Calculated properties

We ran rVV10 on gallium mononitride [P6_3/mmc, hexagonal] (3 GPa) and found that its change in cell volume is -8.323 %.